Formula & Space group & Case & Functional & Result \\
\hline
CaSi3 & I4/mmm & As substituting for Si (site 2 of 2), 1 in 48 & HSE06 hybrid DFT & density of states within about 0.4 eV of the Fermi energy 0.277 states/eV per atom \\
V3W3Mo & P-1 & Ti substituting for Mo, 1 in 4 & BEEF-vdW & density of states within about 0.4 eV of the Fermi energy 0.898 states/eV per atom \\
ReNbS$_2$Te$_2$ & No. 44 & - & DFT (PBEsol) & density of states within about 0.4 eV of the Fermi energy 0.536 states/eV per atom \\
PdPt$_2$Se$_6$ & No. 162 & - & r2SCAN meta-GGA & density of states within about 0.4 eV of the Fermi energy 0.262 states/eV per atom \\
Pd3ZnIn2 & P4/mmm & Cu substituting for Pd (next to 4 In, 6 Pd and 4 Zn), 1 in 12 & HSE06 hybrid DFT & density of states within about 0.4 eV of the Fermi energy 0.280 states/eV per atom \\
Al$_3$MnZr$_3$Si$_2$ & No. 189 & neutral Zr monovacancy (V$_\text{Zr}$), calculated in a cell of 27 atoms & HSE06 hybrid DFT & density of states within about 0.4 eV of the Fermi energy 0.395 states/eV per atom; spin polarization near the Fermi level -8.22 %; total spin moment m$_s$ of the cell 6.38 μB; maximum site-projected spin moment 3.458 μB \\
NiNb$_2$Si$_2$ & No. 71 & neutral Nb monovacancy (V$_\text{Nb}$), calculated in a cell of 35 atoms & r2SCAN+rVV10 & density of states within about 0.4 eV of the Fermi energy 0.394 states/eV per atom \\
Mn$_6$WMo$_2$Si$_3$ & No. 12 & - & BEEF-vdW & density of states within about 0.4 eV of the Fermi energy 0.607 states/eV per atom; excess enthalpy over a mechanical mixture of P4/mmm WMn$_2$Si and P4/mmm MoMn$_2$Si 0.426 meV/atom \\
PdRhO$_2$ delafossite & - & - & DFT (PBEsol) & density of states within about 0.4 eV of the Fermi energy 0.294 states/eV per atom \\
Ta$_2$PtS$_4$Se$_2$ & - & substitutional P impurity at the Se site (P$_\text{Se}$) in a sheet, substitution level 1/10 & r2SCAN meta-GGA & density of states within about 0.4 eV of the Fermi energy 0.128 states/eV per atom \\
Co$_2$Ba$_2$SiGe & No. 74 & - & DFT (PBEsol) & density of states within about 0.4 eV of the Fermi energy 0.767 states/eV per atom; excess enthalpy over a mechanical mixture of P4/nmm BaCoSi and P4/nmm BaCoGe 0.189 meV/atom \\
Ga$_8$As$_5$N$_3$ & No. 139 & - & r2SCAN meta-GGA & density of states within about 0.4 eV of the Fermi energy 0.376 states/eV per atom \\
B2 InRh & - & - & DFT-LDA & density of states within about 0.4 eV of the Fermi energy 0.517 states/eV per atom \\
WN & No. 109 & - & optB88-vdW & density of states within about 0.4 eV of the Fermi energy 0.419 states/eV per atom \\
CaRuIrSi2 & I-4m2 & neutral Ir vacancy, 25-atom cell & DFT-LDA & density of states within about 0.4 eV of the Fermi energy 0.490 states/eV per atom \\
YbFe4Ge2 & P42/mnm & - & HSE06 hybrid DFT & density of states within about 0.4 eV of the Fermi energy 0.535 states/eV per atom; spin polarization near the Fermi level -33.57 %; maximum site-projected spin moment 2.846 μB \\
MoTa$_2$N$_3$ & No. 187 & substitutional C impurity at the N site (C$_\text{N}$) (next to 6 Ta), substitution level 1/12 & r2SCAN meta-GGA & density of states within about 0.4 eV of the Fermi energy 0.272 states/eV per atom \\
SnAgMg & No. 139 & - & DFT (PBEsol) & density of states within about 0.4 eV of the Fermi energy 0.370 states/eV per atom \\
ordered ZrIn$_{0.5}$Al$_{0.5}$ & No. 139 & substitutional Si impurity at the Al site (Si$_\text{Al}$), substitution level 1/8 & r2SCAN meta-GGA & density of states within about 0.4 eV of the Fermi energy 0.604 states/eV per atom \\
Pt$_3$La$_3$Ge & No. 2 & - & MS0 & density of states within about 0.4 eV of the Fermi energy 0.695 states/eV per atom \\
Au$_2$NiMg$_4$ & No. 166 & neutral Au-on-Mg antisite defect (Au$_\text{Mg}$) (7-fold site), calculated in a cell of 28 atoms & HSE06 hybrid DFT & density of states within about 0.4 eV of the Fermi energy 0.288 states/eV per atom \\
Ti3Nb2Al2 & R-3m & neutral Nb vacancy, 28-atom cell & DFT-LDA & density of states within about 0.4 eV of the Fermi energy 1.099 states/eV per atom \\
YFeC & P42/mmc & Sr substituting for Y, 1 in 8 & DFT (PBEsol) & density of states within about 0.4 eV of the Fermi energy 0.797 states/eV per atom; spin polarization near the Fermi level -36.11 %; maximum site-projected spin moment 1.234 μB \\
In$_2$Pt$_3$ & No. 194 & substitutional Pb impurity at the In site (Pb$_\text{In}$) (site 2 of 3), substitution level 1/16 & HSE06 hybrid DFT & density of states within about 0.4 eV of the Fermi energy 0.173 states/eV per atom \\
NiCu$_3$Ba$_2$P$_8$ & No. 115 & - & DFT-LDA & density of states within about 0.4 eV of the Fermi energy 0.210 states/eV per atom \\
Ta$_3$BaK$_2$O$_9$ & No. 164 & substitutional Nb impurity at the Ta site (Nb$_\text{Ta}$) (site 2 of 2), substitution level 1/6 & DFT (PBEsol) & density of states within about 0.4 eV of the Fermi energy 0.141 states/eV per atom \\
YZnGa5 & P4/mmm & In substituting for Ga (11-fold site), 1 in 20 & HSE06 hybrid DFT & density of states within about 0.4 eV of the Fermi energy 0.301 states/eV per atom \\
Sc$_8$CS$_4$ & No. 166 & substitutional Zr impurity at the Sc site (Zr$_\text{Sc}$) (4-fold site), 12.5% Zr doping & r2SCAN meta-GGA & density of states within about 0.4 eV of the Fermi energy 0.544 states/eV per atom \\
GaRhLi$_2$ & No. 216 & neutral Rh-on-Ga antisite defect (Rh$_\text{Ga}$), calculated in a cell of 32 atoms & rSCAN & density of states within about 0.4 eV of the Fermi energy 0.394 states/eV per atom \\
ordered Ta$_{2.5}$Nb$_{0.5}$S$_4$ & No. 6 & - & rMS-RPBEl & density of states within about 0.4 eV of the Fermi energy 0.389 states/eV per atom \\
Ti2NbSn & P4/mmm & - & MS-PBEl & density of states within about 0.4 eV of the Fermi energy 0.853 states/eV per atom \\
Cu$_2$Pd$_5$Sb & No. 69 & neutral Sb-on-Pd antisite defect (Sb$_\text{Pd}$) (site 2 of 3), calculated in a cell of 32 atoms & DFT (PBEsol) & density of states within about 0.4 eV of the Fermi energy 0.485 states/eV per atom \\